Crystal, Space group, Case, Functional, Remark, Result, measured
K2NbCl2Br4, C2/m, -, SevenNet-0 (machine-learned potential), -, mean atomic volume 33.0 Å³ per atom, -
LaAgO3, Ama2, -, PBEsol, -, formation energy -1.92 eV atom⁻¹, -
AuSn4Sb, R-3m, -, r²SCAN, -, volumetric mass density 7.817 g/cm³; average nearest-neighbor distance ⟨d_NN⟩ 2.946 Å; a-axis lattice constant 4.322 Å; c lattice constant 31.27 Å; avg. distance from Sn to its 3 NNs 2.946 Å, -
NbMoWAl, P4/mmm, 1 + 1 superlattice, PBEsol, -, C33 254.2 GPa; C44 132.1 GPa; VRH Poisson's ratio 0.345; longitudinal sound speed in the polycrystalline material 5.490 km/s; polycrystalline shear wave velocity 2.672 km/s; Debye characteristic temperature from elastic data 356.7 K, -
Zr2V3W, R-3m, -, HSE06, -, calculated E_g 0.00 eV, -
LiMgYAg, F-43m, superlattice period 1 + 1, PET-OMAD-S (machine-learned potential), -, mean atomic volume 21.3 Å³ per atom, -
galena (lead sulfide), -, -, HSE06, -, calculated E_g 0.89 eV, band gap = 0.4 eV (galena)
CoPt3Al2, Cm, -, PET-OMat-S (machine-learned potential), -, Debye characteristic temperature from elastic data 298.3 K, -
TaRuGe, Pnma, -, r2SCAN+SOC, -, calculated E_g 0.00 eV, -
LiTlBr2Cl2, Cm, superlattice period 1 + 1, LDA, -, Voigt–Reuss–Hill shear modulus 11.65 GPa; VRH-averaged elastic modulus E 30.01 GPa; frequency of the highest optical mode at Γ in the computed cell 305.0 1/cm; VRH Poisson's ratio 0.288, -
barium disilicide, P6/mmm, -, HSE06, -, N(E) within ~0.4 eV of E_F 0.435 states/eV per atom, -
YLuBi2O8, C2, superlattice period 1 + 1, r²SCAN, -, formation energy -2.19 eV atom⁻¹, -
TaPtSe4, P-3m1, superlattice period 2 + 2, r2SCAN+D3(BJ), -, C33 33.26 GPa; C44 14.41 GPa; VRH Poisson's ratio 0.247, -
CoNiCu2, Imm2, -, LDA, doubtful: it includes the strain energy of another functional's geometry, formation energy 0.13 eV atom⁻¹, -
NbIr3, Pm-3m, -, LDA, -, formation energy -0.64 eV atom⁻¹, -
HgCdS2, Cm, -, B3LYP, -, calculated E_g 1.39 eV, -